DFT results

With r2SCAN meta-GGA, we obtain for the vacancy-lithium pair (VN–LiGa) in GaN (charge state +1) (remark: such values missed their lab check) an initial-state ΔE<sub>B</sub>(N 1s) w.r.t. perfect crystal (avg. of 2 atoms at r = 2.4 Å from defect center, lower-valued of 2 site types at this r) of -0.78 eV, an initial-state ΔE<sub>B</sub>(N 1s) w.r.t. perfect crystal (one atom at r = 2.4 Å from defect center, higher-valued of 2 site types at this r) of -0.71 eV, a N 1s binding-energy shift from the defect-free crystal in the initial-state approximation (average of 2 atoms 3.9 Å from the defect center) of 0.79 eV and a N 1s binding-energy shift from the defect-free crystal in the initial-state approximation (average of 2 atoms 4.2 Å from the defect center) of 0.86 eV.